{"compound": "wurtzite aluminum nitride", "space_group": "P6₃mc", "system": "Y-Y pair (Y_{Al}–Y_{Al}), charge -1, spin 1/2, about Cs symmetry, nucleus: Al with 4 N at 1.86 to 1.94 Å, 3.08 Å from the atom with the most spin", "method": "DD-PBE0 on HSE06 geometries", "remark": "the sign means little, as η is near 1", "²⁷Al CQ [MHz]": -4.24}